PtPdS$_4$, nanosheet / DFT-PBE / EA 4.97 eV
Sn$_4$As$_3$ (space group R$\bar{3}$m, rhombohedral), Sn$_\text{i}^{×}$ center, 28-atom cell, Sn-rich / optB88-vdW (remark: doubtful: it includes the strain energy of another functional's geometry) / defect formation energy 2.17 eV
rock-salt tantalum carbide (space group Fm$\bar{3}$m, cubic), N$_\text{C}$ center, 1 in 16 / DFT-r2SCAN (remark: doubtful) / ΔE$_{sub}$ -0.88 eV
SrAgAs (space group P6$_3$/mmc, hexagonal) / r2SCAN+rVV10 / theoretical energy gap between occupied and unoccupied states 0.063 eV
Zn2SeTe (space group Pmn21), (100) surface, 8.3 Å film / DFT-PBE / IP 5.43 eV
Ag2CuSn (space group Pmn21), (100) surface, 9.2 Å film / DFT (LDA) / specific surface energy 0.92 J/m2
TaW$_2$MoS$_8$ (space group Pmm2, orthorhombic) / optB86b-vdW / density of states N(E) averaged over approximately E$_F$ ± 0.4 eV 0.214 states/eV per atom
titanium oxybromide (space group Pmmn, orthorhombic), nanosheet, 2 layers / vdW-DF-cx / density of states N(E) averaged over approximately E$_F$ ± 0.2 eV 0.508 states/eV per atom
ordered NiSe$_{0.5}$S$_{0.5}$ (space group P$\bar{6}$m2, hexagonal), (11$\bar{2}$0) face, 7.1 Å film / DFT-PBE / specific surface energy 0.16 J/m2
NbMo (space group Pm$\bar{3}$m, cubic), (110) face, 9.1 Å film / DFT-PBE / specific surface energy 2.56 J/m2
GaAl3N2As2 (space group R3m) / DFT-PBEsol / a-axis lattice constant 3.480 Å / c-axis lattice parameter 36.26 Å
ordered Cd$_{0.75}$Zn$_{0.25}$Se (space group P3m1, trigonal), In$_\text{Cd}$ center (site 1 of 3), 1 in 12 / DFT-PBE (remark: doubtful: it includes the strain energy of another functional's geometry) / ΔE$_{sub}$ 0.71 eV